First-principles data

compound; symmetry; system; method; remark; result
Nd/Al co-doped CaTiO3 perovskite (2 Nd replacing Ca and 2 Al replacing Ti per 8 f.u.); -; stress-free crystal modeled by one SQS with Pm symmetry, pseudocubic lattice constants a ≤ b ≤ c; DFT (LDA); "the same calculation in r2SCAN+rVV10 missed its lab check; the perovskite cell's tilts and polarity may come from its cation order; the cell is polar, so this may be a frozen ferroelectric's response"; "soft-mode frequency along the a axis 93 cm⁻¹; soft phonon frequency for polarization along b 158 cm⁻¹; soft TO mode frequency for E ∥ c 121 cm⁻¹; relative weight of the soft mode in the phonon part of the permittivity (E ∥ a) 0.47; soft-mode fraction of the ionic dielectric constant along b 0.21; soft-mode fraction of the ionic dielectric constant along c 0.48"
wurtzite gallium mononitride; -; V_Ga–Mn_Ga, charge -2, spin 3/2, about Cs symmetry, nucleus: Ga with 4 N at 1.85 to 1.98 Å, 3.17 Å from the atom with the most spin, mean of 2 alike; r2SCAN on HSE06 geometries; "may be spin-contaminated; the isotropic part lacks core polarization; in a test radical the isotropic part was over 25% off the all-electron value"; "Fermi contact term for ⁶⁹Ga 25.0 MHz; axial hyperfine coupling constant b of ⁶⁹Ga (with A∥ = a + 2b) 1.45 MHz"
hafnium zirconate; Pc; Sr_Hf–Si_Hf, polar orthorhombic phase, Hf and Zr in alternate (001) planes, charge -2, C1 symmetry, atom: the defect's Si, with 4 O as neighbours; DFT (r2SCAN); -; "single-atom spring constant k_max along the stiffest direction with all other atoms clamped 40.3 eV/Å²; second-largest eigenvalue of the single-atom Hessian (all other atoms frozen) 34.1 eV/Å²; on-site IFC (softest axis, other atoms fixed) 29.0 eV/Å²"
Mg/Si co-substituted wurtzite GaN with cation-site fractions of 8.33% Mg and 8.33% Si; -; (0001) film, +2% epitaxial strain, one Ga40Mg4Si4N48 SQS supercell; DFT (PBEsol); not checked against measurements; "static dielectric constant in the c-plane, strain-clamped 10.94; static dielectric constant parallel to c at constant strain, ε∥^S 11.57"
amorphous Al2O3 on amorphous InGaZnO4; -; "Ga atom (bonded to 4 O at 1.82 to 1.92 Å; 2.3 Å from the defect's centre; 1.2 Å into the amorphous InGaZnO4 from the interface) at an O vacancy with added H and F (charge +2; 0.6 Å into the amorphous InGaZnO4 from the interface) in a stack"; PBEsol ΔSCF on HSE06 geometries; "atoms' shifts narrowly missed their lab check; one small model of the interface; includes a wider rearrangement of the stack; an unsure alignment"; "gallium 2p binding energy minus its average over the interior of the amorphous InGaZnO4 lacking the defect 0.74 eV; initial-state contribution to the Ga 2p core-level shift relative to the mean line position inside defect-free amorphous InGaZnO4 0.66 eV; ΔBE(Ga 2p), final-state component, w.r.t. avg. BE inside defect-free a-InGaZnO4 0.08 eV"
2H-tungsten(IV) selenide; -; H_i–Mo_W, 2H polytype, experimental lattice constants, charge state +1; DFT (r2SCAN); such values missed their lab check, which had only other elements; "initial-state shift in W 4f core-electron binding energy (ΔCEBE) from its perfect-crystal value, for a single atom 4.1 Å from the defect center 0.68 eV; initial-state Se 3d core-level binding energy shift relative to the pristine crystal, averaged over 2 atoms at 4.7 Å from the defect center (lower value of 2 inequivalent site types at that distance) 0.27 eV; average initial-state Se 3d core-level shift (CLS, binding-energy scale) from pristine bulk for 2 atoms in the shell 4.7 Å from the defect center, higher in value of the shell's 2 environments 0.48 eV"
periclase (magnesium monoxide); -; Cd_Mg, charge +1, spin 1/2, about D2h symmetry, nucleus: O with 5 Mg at 2.03 to 2.12 Å and 1 Cd at 2.22 Å, 3.08 Å from the atom with the most spin, mean of 2 alike; hybrid DFT (HSE06); -; "¹⁷O principal hyperfine coupling constant (smallest in magnitude) 5.97 MHz; intermediate-magnitude principal value of the ¹⁷O hyperfine tensor 6.87 MHz; ¹⁷O HFC principal value Aii (greatest in magnitude) 6.89 MHz; core spin-polarisation contribution to A_iso(¹⁷O) -0.19 MHz"
gaseous Cr(C6H6)(CO)3; -; name: (benzene)tricarbonylchromium; ωB97X-D3(BJ); -; "shortest centre–ligand Cr–C bond distance 1.853 Å; longest Cr–C distance from the central atom to a ligand 2.192 Å; θ_C-Cr-C 89 degrees; C-Cr-C6H6 angle 126 degrees"
aqueous Sc(OH)2(H2O)-NHSc(OH)2(H2O) + HCl reaction (Sc–N cleavage, ScN cluster model); -; 3 more waters included explicitly, 1 mol dm⁻³ etchant with its components already associated, metal first takes up the new ligand; ωB97M-V/C-PCM//B3LYP-D4; "this method missed its lab check; the metal has fewer neighbors than in many solids, so may react far more easily than its film; the metal may hold too few waters; ωB97M-V's barriers on metals are below measured ones; forms with a further bridge, which can be much lower, were left out"; base-10 logarithm of the per-bond Eyring rate in s⁻¹ at 25 °C and a pre-associated etchant concentration of 1 mol L⁻¹ -0.3
Ni(111) with 1.2 I per nm² on its terrace; -; etch step *NiI + *I → NiI2(g) (the Ni is an adatom, and takes I from the terrace), 0.83 nm² cell; rev-vdW-DF2//r2SCAN+rVV10; not checked against measurements; ΔE to the adsorbed final state, prior to desorption -0.30 eV
non-crystalline In–Ga–Zn oxide with [In]:[Ga]:[Zn] = 1:1:2; -; "O atom (bonded to 1 In and 3 Zn; 3.32 Å from the defect) at an O vacancy with one H 4.8 Å away (charge -1; as H on metal; the missing O was bonded to 1 In and 2 Zn; the metals nearest to the vacant site are In at 1.4 Å, Zn at 2.0 Å, Zn at 2.5 Å, Zn at 3.1 Å and Zn at 3.3 Å)"; LAK on r2SCAN geometries; "such values missed their lab check; a learned potential made the glass; metals trap two of the electrons, and in HSE06 such forms are almost never as stable as charge +1; the sign means little, as η is near 1"; ¹⁷O quadrupolar coupling constant C_Q 2.24 MHz
beta-trisilicon tetranitride; P6_3/m; Hf_Si–C_Si, charge 0, atom: C with 3 N at 1.35 to 1.40 Å, part of the defect; PBEsol ΔSCF on r2SCAN geometries; "such values missed their lab check; less sure, as charge may have moved towards the hole"; C 1s XPS chemical shift vs. C on the Si site (q = 0) -0.83 eV
ruthenium monosilicide; Pm-3m; one Br atom captured by the Si monovacancy, Br with 8 Ru and 6 Si neighbors, including Si vacancy formation, chemical potentials from gaseous Br2 for Br and the pure element for Si; RPBE on rescaled r2SCAN geometries; not checked against measurements; "E_sol (no ZPE) 5.15 eV; zero-point-corrected dissolution energy (zero-point term from r²SCAN) 5.17 eV"
1L AgInP2Se6 (CuInP2S6 prototype); -; undistorted form, lattice and atoms fully relaxed; DFT (LDA); not checked against measurements; energy relative to the polar phase 1.8 meV per 10-atom cell
c-elemental silicon; -; Ni_i–Se_Si, q = 0; DFT (r2SCAN); "such values missed their lab check; one k-point can split like atoms by about 0.3 eV; the frozen core may make Si's shifts 10 to 20% too large"; "initial-state shift in Si 2p core-electron binding energy (ΔCEBE) from its perfect-crystal value, for a single atom 1.9 Å from the defect center 0.42 eV; initial-state shift in Si 2p core-electron binding energy (ΔCEBE) from its perfect-crystal value, for a single atom 2.3 Å from the defect center 0.54 eV; initial-state Si 2p core-level shift (CLS) in binding energy vs. pristine bulk, mean over 2 atoms 2.9 Å from the defect centre 0.09 eV; initial-state Si 2p core-level shift (CLS) in binding energy vs. pristine bulk, mean over 2 atoms 3.2 Å from the defect centre 0.08 eV; initial-state Si 2p core-level shift (CLS) in binding energy vs. pristine bulk, mean over 2 atoms 3.3 Å from the defect centre 0.08 eV; initial-state shift in Si 2p core-electron binding energy (ΔCEBE) from its perfect-crystal value, for a single atom 3.6 Å from the defect center 0.62 eV"
α-cristobalite SiO2(101) slab bearing 4.9 single silanols (≡Si-OH) per square nanometer of surface; -; "band of the bend of OH bonded to Hf (mixed with the torsion of OH bonded to Si; one mode per cell) at the reacting site after the step Hf-O-H* + HfCl4 → Hf-O-HfCl3* + HCl (earlier: HfCl4 binds at O-H and loses Cl as HCl, then H2O replaces the grafted group's Cl with OH, releasing HCl (three times)), lateral cell size 1.6 nm²"; DFT (PBEsol); "not checked against measurements; the product may have lower forms; rough, from few k-points"; IR band intensity per simulation cell (sum over both field directions parallel to the surface) 82 km/mol
monolayer of ZrOF2 isostructural with NbOI2; -; structural relaxation initialized in a polar state; HSE06 on r2SCAN+rVV10 geometries; "not checked against measurements; it has no polar well; another form is lower than the polar one"; calculated energy band gap 5.12 eV
wurtzite Al0.67Sc0.33N(0001) capacitor with short-circuited Al(111) electrodes; -; 8 cation planes thick, ordered alloy with zigzag chains of the rarer cation, fcc Al strained to fit the film, abrupt single-domain model, polarized from bottom to top, with one N vacancy in the layer of cation plane 6 from the bottom, one per 55 Å², neutral cell, planes counted from the interface that the polarization points away from; r2SCAN+rVV10; "not checked against measurements; an electrode reconstructed"; "LDOS at EF (cation plane 7) 0.0093 per eV per cation; LDOS at EF (cation plane 8) 0.062 per eV per cation"
rutile TiO2; P42/mnm; Re on Ti's site, net spin 1 μB at charge +2 and 2 μB at charge +1, in a metastable form at charge +1; HISS; "depends on the cell's size; this method missed its lab check"; "(+2/+1) thermodynamic transition level above the valence band edge 2.48 eV; (+2/+1) thermodynamic transition level below the conduction band edge 1.67 eV"
outward F diffusion at Ru(10-10); -; 1.4 F atoms/nm², from the lowest-energy site at a depth of 2.15–4.3 Å to the lowest-energy site within 2.15 Å below the surface; RPBE + harmonic transition-state theory on rescaled rev-vdW-DF2 geometries and vibrations; not checked against measurements; "log10 k (k in s⁻¹) at 200 °C 4.0; log10 k (k in s⁻¹) at 300 °C 5.5; log10 k (k in s⁻¹) at 400 °C 6.6"
hydrogen-terminated AlN(0001) surface; -; reaction AlCH3(g) + H* → AlH(CH3)* (insertion in a surface bond) at a surface Al atom, three-quarters of the surface atoms H-terminated, A = 1.00 nm² per cell; HSE06-D3(BJ)//r2SCAN+rVV10; not checked against measurements; "energy of adsorption before reaction, with negative values for bound states -3.39 eV; reaction energy relative to the separated reactants -3.09 eV"
monoclinic gallium sesquioxide; -; Si_Ga–Ca_Ga, charge 0, at a 6-fold site of Ga and a 4-fold site of Ga, C1 symmetry, local vibrational mode: the 3rd highest of 4, mainly a stretch of O-Si; DFT (r2SCAN); may lie within the host's longitudinal optical band; "mode kinetic energy fraction on O at 1.66 Å from the defect Si atom (higher value of 2 such neighbors) 0.47; fraction of the mode's kinetic energy localized on the defect's Si atom 0.32; mode kinetic energy fraction on O at 1.66 Å from the defect Si atom (lower value of 2 such neighbors) 0.05; normalized kinetic energy distribution (KED) weight in the mode for a neighboring O atom 1.61 Å away from the defect's Si 0.03"
aqueous ligand substitution [Mo(OH)4(H2O)2] + H3PO4 → [MoO(HPO4)(H2O)4] + H2O; -; ligand, in any protonation state: phosphate; ωB97M-V/SMD//B3LYP-D4 with 12 explicit outer waters; not checked against measurements, and ωB97M-V/SMD's mean absolute error on binding constants is 2.5 log units; "common logarithm of the reaction equilibrium constant at 25 °C 5.2; standard Gibbs free energy of reaction at 25 °C -29.8 kJ mol⁻¹"
metallic silver; Fm-3m; C–vacancy complex; r2SCAN+rVV10 on rescaled r2SCAN geometries; "not checked against measurements; a site further from the vacancy may bind it more"; "log10 of the vacancy-to-host-atom ratio at which half of the carbon is trapped at 100 °C -1.5; log10 of the vacancy-to-host-atom ratio at which half of the carbon is trapped at 400 °C -1.2; log10 of the vacancy-to-host-atom ratio at which half of the carbon is trapped at 800 °C -1.1"
4H-carborundum; P6_3mc; vanadium-on-Si substitution next to a P-on-Si substitution, 4H polytype, charge 0, spin 1, on the quasi-cubic site of Si and the quasi-cubic site of Si, about C1 symmetry, nucleus: Si with 4 C at 1.84 to 1.90 Å, 3.09 Å from the atom with the most spin; PBEsol on HSE06 geometries; -; ∫(ρ↑ − ρ↓) dV over the atom's Voronoi cell 0.013 electrons
transition state of the gas-phase silylation Cu(dmap)2 + SiHCl3 → Cu(SiCl3)(dmap) + Hdmap; -; "doublet path, step 1 of 2; Hdmap: 1-dimethylamino-2-propanol, dmap: 1-dimethylamino-2-propoxide"; ωB97X-D3(BJ); -; "d(H–O) for the bond formed by the reaction 1.28 Å; H-O MBO (bond formed on reaction) 0.31"
TiC; Fm-3m; Ge migration by the vacancy mechanism, on C's site, paired with a vacancy of C; PBEsol on r2SCAN geometries; the same calculation in r2SCAN missed its lab check; Q at fixed vacancy concentration 2.49 eV
a-In-Ga-O (cation ratio In:Ga = 2:1); -; "Ga atom (bonded to 4 O; 3.93 Å from the defect) at interstitial H (charge +1; as a hydroxyl; nearest metals In at 2.3 Å, In at 2.5 Å, In at 2.8 Å, In at 2.8 Å and In at 2.8 Å)"; DFT (r2SCAN); "such values missed their lab check; a learned potential made the glass"; "gallium-71 quadrupolar coupling C_Q 14.0 MHz; quadrupolar asymmetry parameter ηQ 0.39"
ligand-exchange pathway from InHCl2 + BH3 to InH2Cl + BH2Cl in the gas phase; -; -; ωB97M-V//ωB97X-D3(BJ); not checked against measurements; "molar reaction enthalpy ΔrH at T = 298 K 6.8 kJ mol⁻¹; ΔGr at 1 bar and 100 °C 2.9 kJ mol⁻¹; ΔGr at 1 bar and 200 °C 1.8 kJ mol⁻¹; ΔGr at 1 bar and 300 °C 0.7 kJ mol⁻¹; ΔGr at 1 bar and 400 °C -0.5 kJ mol⁻¹"
Pt(MeCp)Me3 adsorbed on amorphous HfO2 with 6.7 F per nm²; -; adsorbed without dissociation, 0.84/nm²; HSE06-D3//r2SCAN+rVV10; "not checked against measurements; one small patch, and a learned potential made the glass; the surface is metastable, as it has a lower form"; E_ads (negative for stable adsorption) -1.36 eV
alpha-SnO; P4/nmm; F on O's site next to a vacancy of Sn, charge -1, atom: O with 3 Sn at 2.10 to 2.12 Å, 2.4 Å from the defect; PBEsol ΔSCF on r2SCAN geometries; such values missed their lab check; O 1s core-electron binding energy shift (ΔCEBE) relative to the pristine lattice -0.61 eV
non-crystalline In–Ga–Zn oxide with [In]:[Ga]:[Zn] = 4:1:1; -; "O atom (bonded to 4 In; 3.37 Å from the defect) at an O vacancy with one H 2.9 Å away (charge -1; as H on metal; the missing O was bonded to 3 In and 1 Zn; the metals nearest to the vacant site are In at 1.9 Å, In at 2.1 Å, Zn at 2.2 Å, In at 2.2 Å and In at 3.6 Å)"; DFT (r2SCAN); "such values missed their lab check; a learned potential made the glass; it may ionize in a larger cell; metals trap two of the electrons, and in HSE06 such forms are almost never as stable as charge +1"; "¹⁷O quadrupolar coupling constant C_Q -2.99 MHz; quadrupolar asymmetry parameter ηQ 0.26"